crystal & symmetry & case & method & remark & result \\
\hline
CrFe2Al & P4/mmm & (110) surface, 7.8 Å film & GGA-PBEsol & doubtful & magnetic moment 0.04 μB/atom \\
CV2 & - & (110) film, about 7 Å thick & DFT-LDA & - & electronic DOS in a window of about ±0.2 eV centered on the Fermi energy 0.957 states/eV per atom \\
Hf4C2SiGe & P-6m2 & - & r²SCAN & - & electronic DOS in a window of about ±0.2 eV centered on the Fermi energy 0.324 states/eV per atom \\
AlBaGaTe$_{4}$ & - & (100)-oriented film, ~8 Å thick, indexed on the ordered crystal's axes, outermost Te replaced by S & HSEsol & - & theoretical minimum direct band gap 2.976 eV \\
AlInSc$_{4}$Si$_{4}$ & P4/m, no. 83 & - & rSCAN & - & electronic DOS in a window of about ±0.4 eV centered on the Fermi energy 0.370 states/eV per atom \\
Nb$_{3}$Si$_{2}$ & P4/mbm, no. 127 & substitutional lithium impurity at the silicon site (LiSi), with 4.17% lithium & r²SCAN & - & electronic DOS in a window of about ±0.4 eV centered on the Fermi energy 0.483 states/eV per atom \\
Ni$_{9}$Pd$_{2}$Pt & P4/mmm, no. 123 & substitutional gallium impurity at the platinum site (GaPt), on 1 of 4 sublattice sites & r²SCAN & - & substitution energy -0.62 eV \\
BiO$_{2}$Y$_{2}$ & I4/mmm, no. 139 & - & BEEF-vdW & - & electronic DOS in a window of about ±0.4 eV centered on the Fermi energy 0.130 states/eV per atom \\